Simulation summary

## Mn3CuAl4 (P4/mmm)
r2SCAN meta-GGA results
Mn 3d PDOS per atom integrated over occupied states: 5.8
barycentre of the filled part of the Mn 3d band referenced to the Fermi energy: -2.41 eV
Cu 3d PDOS per atom integrated over occupied states: 9.7
barycentre of the filled part of the Cu 3d band referenced to the Fermi energy: -4.23 eV
Al 3p PDOS per atom integrated over occupied states: 2.5
barycentre of the filled part of the Al 3p band referenced to the Fermi energy: -3.96 eV

## Na2MnSe2 (Ibam)
r²SCAN+rVV10 results
Mn 3d PDOS per atom integrated over occupied states: 5.4
VBM-referenced center of mass of the occupied Mn 3d partial DOS: -2.32 eV
Se 4p PDOS per atom integrated over occupied states: 5.2
VBM-referenced center of mass of the occupied Se 4p partial DOS: -1.98 eV

## Ni2Al9 (P21/c)
r2SCAN meta-GGA results
Ni 3d PDOS per atom integrated over occupied states: 8.9
barycentre of the filled part of the Ni 3d band referenced to the Fermi energy: -3.17 eV
Al 3p PDOS per atom integrated over occupied states: 2.1
barycentre of the filled part of the Al 3p band referenced to the Fermi energy: -4.48 eV

## Ca4PCl5 (C2/m)
r²SCAN+rVV10 results
P 3p PDOS per atom integrated over occupied states: 5.1
VBM-referenced center of mass of the occupied P 3p partial DOS: -0.87 eV
Cl 3p PDOS per atom integrated over occupied states: 5.8
VBM-referenced center of mass of the occupied Cl 3p partial DOS: -4.28 eV

## PtCu2Zn6 (P-3m1)
r2SCAN meta-GGA results
Pt 5d PDOS per atom integrated over occupied states: 9.4
barycentre of the filled part of the Pt 5d band referenced to the Fermi energy: -3.69 eV
Cu 3d PDOS per atom integrated over occupied states: 9.8
barycentre of the filled part of the Cu 3d band referenced to the Fermi energy: -3.32 eV
Zn 3d PDOS per atom integrated over occupied states: 10
barycentre of the filled part of the Zn 3d band referenced to the Fermi energy: -7.89 eV

## Rb2U2O7 (P21/c)
r2SCAN meta-GGA results
O 2p PDOS per atom integrated over occupied states: 4.5
VBM-referenced center of mass of the occupied O 2p partial DOS: -2.35 eV

## C15H17N3O2 (P21)
r²SCAN+rVV10 results
N 2p PDOS per atom integrated over occupied states: 3.2
VBM-referenced center of mass of the occupied N 2p partial DOS: -5.71 eV

## La2PtCu (Pmc21)
r2SCAN meta-GGA results
La 5d PDOS per atom integrated over occupied states: 2.2
barycentre of the filled part of the La 5d band referenced to the Fermi energy: -2.14 eV
La 4f PDOS per atom integrated over occupied states: 0.2
barycentre of the filled part of the La 4f band referenced to the Fermi energy: -2.15 eV
Pt 5d PDOS per atom integrated over occupied states: 8.9
barycentre of the filled part of the Pt 5d band referenced to the Fermi energy: -3.48 eV